Calculated properties

Compound  Symmetry  Case  Theory  Remark  Result
zinc-blende gallium arsenide  F-43m  Ga_{As}, charge -1, spin 1/2, about C3v symmetry, nucleus: Ga with 1 Ga at 2.39 Å and 3 As at 2.46 to 2.50 Å, 2.39 Å from the atom with the most spin, mean of 3 alike  DD-PBE0 on HSE06 geometries  -  net spin on the atom (in its Voronoi cell) 0.022 electrons
zinc-blende GeSi  -  Pb_{Ge}, ordered model, charge q = 0, n_def = 1×10²⁰ cm⁻³  r2SCAN + T-matrix and Boltzmann transport  this method missed its lab check; the real, disordered material conducts heat much less well  mean phonon-defect scattering rate (0.5 THz) 0.039 ns⁻¹; mean phonon-defect scattering rate (1 THz) 1.0 ns⁻¹; mean phonon-defect scattering rate (1.5 THz) 19 ns⁻¹; mean phonon-defect scattering rate (2 THz) 280 ns⁻¹; mean phonon-defect scattering rate (3 THz) 54 ns⁻¹; mean phonon-defect scattering rate (4 THz) 54 ns⁻¹
a-In-Zn-O (cation ratio In:Zn = 1:5)  -  Zn atom (bonded to 5 O; 3.58 Å from the defect) at an O vacancy (charge 0; the missing O was bonded to 3 In and 2 Zn; nearest metals In at 1.5 Å, Zn at 2.2 Å, Zn at 2.3 Å, In at 2.6 Å and In at 2.6 Å)  HSE06 on r2SCAN geometries  such values missed their lab check; a learned potential made the glass  quadrupole coupling C_Q of ⁶⁷Zn 15.5 MHz
SiCl4 adsorbed on the Si-terminated TaSi2(10-12) surface  -  -  r2SCAN+rVV10//rev-vdW-DF2  the same calculation in rev-vdW-DF2 missed its lab check  adsorption energy (negative if bound) -0.42 eV; formation energy (against HCl(g), SiH4(g) and H2(g)) -3.75 eV
pristine W(110)  -  C atom (bonded to H and 2 N) of intact adsorbed 1,2,4-triazole, surface coverage 0.88 nm⁻²  r2SCAN ΔSCF on r2SCAN+rVV10 geometries  not checked against measurements  core-level C 1s binding-energy shift (relative to C bonded to H and 2 N in gaseous triazole, 1.32 and 1.36 Å from its heavy neighbours, after adding the adsorbate-free surface's work function) -1.42 eV; initial-state part of the C 1s shift (relative to C bonded to H and 2 N in gaseous triazole, 1.32 and 1.36 Å from its heavy neighbours, after adding the adsorbate-free surface's work function) 2.14 eV; final-state (screening) part of the C 1s shift (relative to C bonded to H and 2 N in gaseous triazole, 1.32 and 1.36 Å from its heavy neighbours, after adding the adsorbate-free surface's work function) -3.56 eV
a-InGaZnO (In:Ga:Zn = 1:1:4)  -  Ga atom (bonded to 4 O; 3.56 Å from the defect) at interstitial H (charge -1; as H on metal; nearest metals Zn at 1.7 Å, In at 2.0 Å, Zn at 2.4 Å, Zn at 3.1 Å and Ga at 3.3 Å)  r²SCAN  not checked against measurements; a learned potential made the glass; usually not the lowest form at this charge; without the cell's charged background, about 0.2 eV higher per unit of positive charge; with the core hole its sign may differ  initial-state Ga 1s binding-energy shift (relative to its element's mean in the defect-free film) 0.11 eV; initial-state Ga 1s binding-energy shift (relative to the same atom without the defect) 0.03 eV
Al(CH3CH(CH2)CH3)3Br* → Al(CH3CH(CH2)CH3)2Br* + CH3CH(CH2)CH3* on the Al/Sc-terminated Al3Sc(111) surface  -  -  harmonic transition-state theory on RPBE//rev-vdW-DF2  -  log10 of the forward rate constant in s⁻¹ (200 °C) 8.0; log10 of the forward rate constant in s⁻¹ (300 °C) 8.8; log10 of the forward rate constant in s⁻¹ (400 °C) 9.3; log10 of the backward rate constant in s⁻¹ (300 °C, per site at unit coverages) 3.5
wurtzite GaN  P63mc  Re on Ga's site, in the growth that favours it most, with chemical potentials relative to the elements of 0 eV for Re and -0.27 eV for Ga  r2SCAN with HSE06 band edges  not checked against measurements  formation energy with Fermi level at valence band top (charge +2) -0.13 eV; formation energy with Fermi level at valence band top (charge +1) 1.98 eV; formation energy with Fermi level at valence band top (charge 0) 4.87 eV; formation energy with Fermi level in mid gap 3.09 eV
F at the Σ11 (113)[1-10] symmetric tilt grain boundary in fcc Ir  -  one solute atom per 0.86 nm²  PBEsol  only its sign in r2SCAN was checked against measurements  Rice-Wang change in the work of separation per solute atom (negative if embrittling) (solute at its most stable site on either fracture surface) -4.01 eV
SbBr3-adsorbed hydroxylated α-Al2O3 (0001) surface, 15.3 bridging OH groups/nm²  -  molecular adsorbate, areal density 0.73 nm⁻²  HSE06-D3//r2SCAN+rVV10  not checked against measurements  adsorption energy (negative if bound) -1.61 eV
NH2/NH-terminated β-Si3N4(0001) (6.0 NH2 nm⁻², 6.0 NH nm⁻²)  -  band of the twist of NH2 bonded to Hf and Si (mixed with the rock of NH2 bonded to Hf and Si; 2 modes per cell) at the reacting site after the step N-H* + Hf(OMe)4 → N-Hf(OMe)3* + MeOH, cell area 1.5 nm²  r2SCAN+rVV10  such values missed their lab check in r2SCAN+rVV10; the product may have lower forms  harmonic wavenumber (intensity-weighted mean) 948 cm-1; harmonic wavenumber with D in place of H 738 cm-1
gas-phase reaction [Zn(NEt2)2]2 → 2 Zn(NEt2)2  -  -  a collision-limit estimate on r2SCAN-D4//PBE0-D3(BJ)  not checked against measurements  log10 of an upper bound on the high-pressure rate constant in s⁻¹ (200 °C) 6.2; log10 of an upper bound on the high-pressure rate constant in s⁻¹ (300 °C) 8.6; log10 of an upper bound on the high-pressure rate constant in s⁻¹ (400 °C) 10.3